Calculated properties

monoclinic Nb$_{3}$W$_{3}$C$_{2}$N$_{4}$ in Cm, no. 8, +0.75% biaxial strain parallel to (001) by r²SCAN -> lattice parameter along the a axis 12.38 Å, unit cell dimension b 2.959 Å, unit-cell edge length c 7.533 Å, calculated density 11.92 g/cm3, mean nearest-neighbor separation 2.174 Å, shortest bond length from N to its first coordination sphere 2.165 Å